First-principles data

We ran PET-OMat-S (machine-learned potential) on Nb₅Mn [P4/mmm, No. 123] and found that its C44 is 19.25 GPa, its Poisson's ratio (Hill) is 0.419, its polycrystalline longitudinal sound velocity is 5.190 km/s, its vt (polycrystal) is 1.936 km/s and its θD^el is 254.1 K. When Mn₂Ga₃ [P4/m, No. 83] (no spin) is calculated with AM05, the density of states within about 0.4 eV of the Fermi energy is 1.166 states/eV per atom. When ordered Cd₀.₂₅Zn₀.₇₅O [R3̄m, No. 166] is calculated with AK13 (remark: doubtful), the one-third of the trace of the high-frequency dielectric tensor is 4.836 and the isotropically averaged refractive index n(λ → ∞) is 2.199. When HfNi₄Hg [F4̄3m, No. 216] is calculated with r²SCAN+rVV10, the density of states within about 0.2 eV of the Fermi energy is 0.661 states/eV per atom. We ran PBEsol+DMFT on Co₂Pt₂Rh₃ [R3m, No. 160] and found that its largest long-lived d-shell local moment in the paramagnetic state is 1.003 μ_B, its maximum instantaneous local moment of a d shell is 1.720 μ_B and its quasiparticle mass renormalization is 1.855. We ran GGA-PBEsol on Rb2AgCl [Cmcm] and found that its density ρ is 3.484 g/cm3, its average nearest-neighbor distance is 3.109 Å, its lattice parameter along the a axis is 4.754 Å, its b-axis length is 26.72 Å, its unit-cell edge length c is 4.717 Å and its avg. 1NN shell distance (Rb site) is 3.425 Å. When Co₄Mn₃Fe [Im3̄m, No. 229] is calculated with GGA-PBEsol, the formation energy from the elements is 0.01 eV atom⁻¹. We ran r²SCAN on CdGe2 [R-3m] and found that its minimum optical phonon frequency ω_min at the Γ point (imaginary modes negative) is 45.39 cm-1. When Al₇PAs₂Sb₄ [R3m, No. 160] (at 4 GPa) is calculated with r²SCAN, the cell volume per atom is 24.8 Å^3/atom. When TaCu₅ [P6̄2m, No. 189] is calculated with TM, the density of states within about 0.2 eV of the Fermi energy is 0.443 states/eV per atom. When CaGa2Se2Te2 [Cccm] is calculated with HSE06, the average electron effective mass is 0.33 m0. When RaMgSbH [P3m1, No. 156] is calculated with GGA-PBEsol, the formation energy from the elements is -0.70 eV atom⁻¹.